r2SCAN meta-GGA predicts that rock salt Al0.75Sc0.25N with Ge on 6.25% of the cation sites and compensating vacancies on 2.08% of the cation sites (stress-free, one quasi-random Al32Sc12Ge3N48 cell) (remark: the same calculation in HSE06 missed its lab check) has a computed VBM–CBM gap (counting any defect levels) of 2.20 eV.
r2SCAN+rVV10//rev-vdW-DF2 predicts that the reaction CoCl* + H* → Co* + HCl* on Si-terminated CoSi2(111) precovered with 8.1 Cl per nm² (1.12 nm² cell) (remark: the same calculation in rev-vdW-DF2 missed its lab check on clean surfaces' barriers; the layer rearranges into a higher form than its reference, and a lower one may exist; only an estimate, as no saddle converged) has a change in apparent activation energy relative to the clean surface, both measured from the gas phase of 2.75 eV.
TASK predicts that epsilon1-copper germanide (with the a axis shorter than b) (remark: not checked against measurements) has a ρλ along the a axis at constant λ of 8.63 ×10⁻¹⁶ Ω m², a ρ₀λ product along b (constant mean free path approximation) of 9.22 ×10⁻¹⁶ Ω m², a ρ₀λ product along c (constant mean free path approximation) of 10.8 ×10⁻¹⁶ Ω m² and a product of bulk resistivity and electron mean free path, averaged over current directions, with constant mean free path of 9.48 ×10⁻¹⁶ Ω m².
r2SCAN meta-GGA predicts that an O atom (bonded to 1 In, 1 Ga and 1 Zn at 1.83 to 2.05 Å) in a-In–Ga–Zn–O with cation ratio In:Ga:Zn = 2:1:3 (defect-free, quenched sample 2) (remark: such values missed their lab check; a learned potential made the glass; the sign means little, as η is near 1) has a ¹⁷O C_Q of 4.39 MHz and a quadrupolar asymmetry parameter η_Q of 0.94.